First-principles data

With DFT-HSE06, we obtain for Ru6Cu2IrCo6 in Cm (remark: not the ground state) a net magnetic moment μ of 1.43 μB/atom. Calculations on La2NiZrO6 in R-3 (in the La2NiTiO6 lattice) with DFT-HSE06 yield a net magnetic moment μ of 0.20 μB/atom. Calculations on CaMnRuSi2 in I-4m2 (spins up-up-down) with DFT-r2SCAN yield a net magnetic moment μ of 0.19 μB/atom. Calculations on hexagonal Fe3Ge (under uniaxial strain of +1.2% in the [0001] direction) with DFT-PBEsol yield a net magnetic moment μ of 1.56 μB/atom. Measurements on unstrained Fe3Ge (ε (hexagonal), P63/mmc) find a saturation moment per atom of 1.65 μB. With DFT (LDA), we obtain for bcc Fe in Im-3m (+3% biaxial strain in the (110) plane, other dimensions held) a net magnetic moment μ of 2.10 μB/atom. In experiments on unstrained Fe (Im-3m), the saturation moment per atom is 2.2 μB (bulk). With BEEF-vdW, we obtain for Mn2FePtNi8 in Cm ((100) biaxial strain, ε = +1.6%) a net magnetic moment μ of 1.23 μB/atom. Calculations on kagome FeGe (under uniaxial strain of +3% in the [0001] direction) with DFT-r2SCAN yield a net magnetic moment μ of 1.14 μB/atom. When unstrained FeGe (B20, P213) is measured, the saturation moment per atom is 0.5 μB (bulk, field-saturated helimagnet). Calculations on Mn6Pd5Ni in Immm with DFT-r2SCAN (remark: not the ground state) yield a net magnetic moment μ of 2.31 μB/atom. Calculations on Tb2O3 in P-3m1 ((0001) biaxial strain, ε = -1%) with DFT-PBEsol yield a net magnetic moment μ of 2.40 μB/atom. Calculations on Ru3CoAgAl4 in Fmm2 with DFT-r2SCAN yield a net magnetic moment μ of 0.31 μB/atom. With DFT-PBEsol, we obtain for CuFeBr2I2 in P1 (-1% biaxial strain in the (010) plane) a net magnetic moment μ of 0.00 μB/atom. With DFT-HSE06, we obtain for SrMnZnAs in P4/nmm a net magnetic moment μ of 1.16 μB/atom.